DFT results

Within DFT-r2SCAN, TiWAl10 [P312] (+1% (0001) biaxial strain) is found to have a theoretical energy band gap of 0.00 eV. CdMgSTe [I-4m2] was studied in AM05, where its average volume per atom equals 22.9 Å^3/atom. Within SevenNet-0 (machine-learned potential), orthorhombic La2CuO4 (applied [001]–[100] shear of +2.25%) is found to have an E_strain of 1.560 meV/atom and a shear stress of 1.590 GPa. Within DFT-r2SCAN, BaMn2Ge2 [I4/mmm] (AFM, alternating (001) planes) (remark: doubtful: it relaxed to a cell whose proportions differ from the given one's by over 8%) is found to have an average volume per atom of 23.6 Å^3/atom. Within vdW-DF2, Na3Li3Zn2NiO6 [P31m] (remark: doubtful: the average over energy may be far from the value at the Fermi level itself, and can even change the other way) is found to have an average DOS within approximately ±0.4 eV of the Fermi level of 0.228 states/eV per atom. Within SevenNet-l3i5+D3(BJ) (machine-learned potential), C14H20CuF12N2O2 [P2/c] (under 1.5 GPa pressure) is found to have a frequency of the lowest Γ-point optical mode (negative values denote imaginary frequencies) of 21.85 cm-1. Within DFT-r2SCAN, Au4Pd4Ge [I4/mmm] is found to have a B0 of 150 GPa. C10H6Al2F4N4 [C2/m] (cell parameters taken from C10H6Ga2F4N4) was studied in SCAN0, where its theoretical Eg (direct) equals 5.935 eV. Within LAK, Fr2TeCl6 [Fm-3m] is found to have a mh* (harmonic average over directions) of 2.157 m0 and a median optical transition energy of 7.332 eV. Within DFT-r2SCAN, TiRu3 [Imm2] is found to have an average volume per atom of 14.0 Å^3/atom. Within DFT-HSE06, CdZnGeSe4 [I-4] is found to have a length of lattice vector a of 5.545 Å, a length of lattice vector c of 11.84 Å, a density ρ of 5.167 g/cm^3, an average nearest-neighbour interatomic distance of 2.434 Å, a minimum first-shell distance around Ge of 2.376 Å and a maximum first-shell Ge–neighbour separation r_max of 2.376 Å. Within DFT-r2SCAN, AuScSe2 [P3m1] is found to have an average volume per atom of 23.6 Å^3/atom. Within DFT-PBEsol, RuFe3Zn4 [P4/mmm] is found to have an average DOS within approximately ±0.2 eV of the Fermi level of 0.725 states/eV per atom, a spin polarization ratio near the Fermi energy of -53.14 % and a largest on-site spin moment of 2.408 Bohr magnetons. Within DFT-r2SCAN, MgWO4 [I41/a] is found to have a frequency of the lowest Γ-point optical mode (negative values denote imaginary frequencies) of 75.87 cm-1. C16H12N2O8PtS4 [P-1] (under 4 GPa pressure) was studied in r²SCAN+rVV10 (remark: doubtful), where its mh* (harmonic average over directions) equals 8.472 m0. Within optB88-vdW, Sr3C [Cmme] is found to have a theoretical energy band gap of 0.00 eV.